When the (110) surface of Cu₂PtFe [P4mm] (film thickness 9.5 Å) is calculated with PBEsol, the net moment is 0.79 μB/atom.
We ran HSE06 on the (112̄0) surface of MoMgN₂ [P6₃/mmc] (film thickness 7.2 Å) and found that its electron affinity is 3.12 eV.
When the (001) surface of Co₂CuAs₂O₈ [P1̄] (film thickness 12.4 Å) is calculated with r2SCAN, the calculated band gap is 0.26 eV.
We ran PBEsol on Ag replacing Ni (AgNi) (next to 4 Ni and 8 Pt) in PtNi [C2/m] (substituted fraction x = 1/16) (remark: doubtful: it relaxed to a cell whose proportions differ from the given one's by over 8%) and found that its substitution energy is 0.63 eV.